Simulation summary

PET-OMat-S (machine-learned potential) predicts that a neutral Co vacancy (next to 4 Al and 4 Hf) in HfCo3Al2 (P-3m1) (36-atom cell, from the pure elements) has a formation enthalpy of 0.73 eV.